Calculations on the gas-phase dissociative electron attachment e⁻ + CH3CF2 → CF2 + CH3⁻ (parent molecule: 1,1-difluoroethyl radical) with PBE0-D3(BJ)//ωB97X-D3(BJ) (remark: not checked against measurements) yield a thermochemical onset at 0 K of 2.88 eV.